DFT results

[HSE06 hybrid DFT] yttrium aluminum garnet (Y3Al5O12), W on the Al site, on the 16a site with 6 O neighbours at a mean 1.92 Å (remark: spin-orbit coupling matters here, and is left out; less sure for a partly filled d or f shell; the carriers may be the host's own; a charge may not be stable; the host's gap may be too narrow): acceptor ionization energy (0/1-) = 6.10 eV, (0/1-) defect level below the bottom of the conduction band = 0.19 eV
[r²SCAN+rVV10 with spin–orbit coupling] N on S's site beside N on S's site in the same plane in free-standing monolayer 2H-WS2 (remark: such values missed their lab check): acceptor ionization energy (0/1-) = 0.80 eV, (0/1-) defect level below the bottom of the conduction band = 0.91 eV, absolute (0/-1) transition level (vacuum level = 0) = -4.92 eV, (1-/2-) defect level above the top of the valence band = 1.82 eV, (1-/2-) defect level below the bottom of the conduction band = -0.11 eV, absolute (-1/-2) transition level (vacuum level = 0) = -3.90 eV